Simulation summary

When amorphous 77SiO₂·23ZrO₂ is calculated with r2SCAN+rVV10 (remark: a learned potential made the glass), the density is 2.885 g/cm³, the Young's modulus is 70.556 GPa, the mean coordination of the cations is 4.350, the mean bond length is 1.746 Å and the formation energy is -3.097 eV/atom.
We ran HSE06 on As on Y's site in amorphous Y2O3 (remark: this method missed its lab check; a learned potential made the glass; only 2 of 5 sites gave a value) and found that its standard deviation over sites of the vertical level above valence band (charge +2 to +1) is 0.15 eV.
When amorphous Ge29Sb12Se37S22 is calculated with r2SCAN+rVV10 (remark: a learned potential made the glass; this method failed its lab check; its conductivities tend to be low), the Allen-Feldman thermal conductivity (600 K) is 0.173 W/(m K).
We ran r2SCAN+rVV10 on amorphous 68.2Nb₂O₅-18.7La₂O₃-13.1SiO₂ (mol%) (remark: a learned potential made the glass) and found that its harmonic heat capacity (100 K) is 0.196 J/(g K), its harmonic heat capacity (150 K) is 0.289 J/(g K), its harmonic heat capacity (200 K) is 0.359 J/(g K), its harmonic heat capacity (250 K) is 0.412 J/(g K), its harmonic heat capacity (300 K) is 0.452 J/(g K) and its harmonic heat capacity (400 K) is 0.505 J/(g K).